Computed values

Within r2SCAN, Ba1 Ga9 Ni2 in #191 is found to have a plasma frequency ω_p of 4.06 eV, a Fermi velocity v_F (rms) of 5.64 ×10⁵ m/s, a resistivity–mean free path product (ρλ) of 18.5 ×10⁻¹⁶ Ω m², a minimum unscreened plasma frequency of 3.90 eV, a maximum plasma frequency of 4.36 eV and a product of bulk resistivity and mean free path (ρ_0λ) along the optimal axis of 15.9 ×10⁻¹⁶ Ω m².
Within r²SCAN+rVV10, lithium astatide (LiAt) in #186 is found to have an in-plane electron effective mass m*_ab of 0.27 m_e and an electron mass parallel to the c-axis of 0.26 m_e.
Within r2SCAN, Li2BeSiSe4 in I-4 is found to have a hole effective mass in the ab plane of 0.89 m_e and a hole mass parallel to the c-axis of 0.54 m_e.
As1 Ir1 O1 Y1 in #129 was studied in r2SCAN, where its principal EFG component V_zz at the Y site equals 7.07 ×10²¹ V/m², its yttrium electric field gradient (EFG) asymmetry parameter equals 0.00, its principal EFG component V_zz at the As site equals -8.04 ×10²¹ V/m², its arsenic electric field gradient (EFG) asymmetry parameter equals 0.00, its modulus of the arsenic nuclear quadrupole coupling e²Qq/h equals 60.5 MHz and its highest NQR transition frequency for As equals 30.2 MHz.
Within r2SCAN, Co4 Nb1 Ru1 in #216 is found to have an average volume per atom of 12.3 Å3/atom.
Within r2SCAN, Al1 Ge2 Sc1 in #123 is found to have a modulus of the germanium nuclear quadrupole coupling e²Qq/h of 48.5 MHz and a highest NQR transition frequency for Ge of 7.77 MHz.
GaCrF6 in R-3 was studied in r²SCAN+U shifted to the HSE06 gap, where its ordinary-ray index of refraction at a wavelength of 589 nm equals 1.53 and its index of refraction along c at a wavelength of 589 nm equals 1.54.
Within r2SCAN, potassium orthostannate (K4SnO4) in #2 is found to have a r2SCAN band gap without spin-orbit coupling of 2.98 eV.